Simulation summary

formula & space group & theory & unscreened intraband plasma energy [eV] & minimum unscreened plasma energy over polarizations [eV] & −ε1/ε2 at 633 nm & absorptance averaged over the solar spectrum in the opaque limit [%] & T_vis of a 10 nm film [%] & spectral width of the hyperbolic regime [eV] \\
\hline
FeIr2Ni & I-4m2, No. 119 & r²SCAN & 4.00 & 3.75 & 0.04 & 32 & 8 & 0.00 \\